Calculated properties

AlGaTl3Sb5 (Imm2), lattice parameters set to In3GaAlSb5 values by hybrid DFT (HSE06) -> computed E_gap 0.00 eV
dicalcium stannate (Ca2SnO4) (Pbam) by DFT (r2SCAN) -> computed E_gap 3.46 eV; vs experimental value: band gap = 5.05 eV